1. interstitially incorporated Pd in amorphous WSi2, relaxed from the largest voids, site-averaged: r²SCAN (remark: a learned potential made the glass) net Bader charge on Pd at the saddle point of the lowest-barrier jump -0.72 e, V_Bader(Pd) at the lowest-barrier saddle point 17.6 Å^3, Pd magnetic moment at the saddle point of the easiest hop 0 Bohr magnetons, nearest-neighbour distance of Pd at the saddle point of the lowest-barrier hop 2.36 Å